Calculated properties

- O vacancy with 2 F atoms added near the interface between SiO2 and the polar faces of GaN, 1.4 Å inside the a-SiO2 layer, measured from interface 2 with the N-face (000-1) of GaN: HISS (remark: one site in one model; includes a wider rearrangement of the stack; not checked against measurements) E_b relative to 2 isolated F atoms (E_b > 0 if bound), E_F at the valence band maximum of GaN 4.16 eV, binding energy relative to 2 free F atoms (positive if bound), Fermi level at mid-gap of GaN 8.22 eV
- regular Ge-Ge bond with 2 added F atoms near the nitrided GeO2/Ge(001) interface, at a depth of 1.1 Å in the Ge from interface 2: HISS (remark: one site in one model; not checked against measurements) total detachment energy of 2 F to free atoms at unchanged charge state 0 7.04 eV, dissociation energy into 2 free F atoms, Fermi level at the VBM of Ge 7.04 eV, binding energy vs. 2 free F atoms (bound if > 0), Fermi energy at the centre of the Ge gap 7.04 eV, binding energy relative to 2 free F atoms (positive if bound), Fermi level at the CBM of Ge 7.04 eV
- an O vacancy with added 2 F near the interface of orthorhombic Hf0.5Zr0.5O2(100) on amorphous Al2O3, 0.0 Å into the amorphous Al2O3 from interface 1: r2SCAN (remark: one site in one model; includes a wider rearrangement of the stack; not checked against measurements) total detachment energy of 2 F to free atoms at unchanged charge state +1 9.06 eV
- an N vacancy with added 2 F near the interface of Si2N2O on Si(001), 0.2 Å into the Si from interface 1: r2SCAN (remark: one site in one model; the defect moves or rebonds away from this site; not checked against measurements) total detachment energy of 2 F to free atoms at unchanged charge state +1 10.92 eV, dissociation energy into 2 free F atoms, Fermi level at the VBM of Si 10.95 eV
- O-deficient site (V_O) with 2 F added, close to the a-La2O3/a-SiO2 interface, distance from interface 1 into the amorphous La2O3: 1.8 Å: HSE06 (remark: one site in one model; includes a wider rearrangement of the stack; not checked against measurements) total detachment energy of 2 F to free atoms at unchanged charge state 0 14.01 eV, E_bind(2 F) referenced to free atoms, positive for binding, at E_F = E_C of a-La2O3 14.01 eV
- (V_O + 2F) defect near the interface of Al2O3 with the GaN(0001) substrate, 1.1 Å inside the a-Al2O3 layer, measured from interface 2 with the N-face (000-1) of GaN: r2SCAN (remark: one site in one model; the defect moves or rebonds away from this site; not checked against measurements) total detachment energy of 2 F to free atoms at unchanged charge state 0 10.79 eV, binding energy relative to 2 free F atoms (positive if bound), Fermi level at mid-gap of GaN 10.79 eV, binding energy of 2 F atoms with respect to free atoms, positive for bound, Fermi level at the GaN conduction-band edge 10.79 eV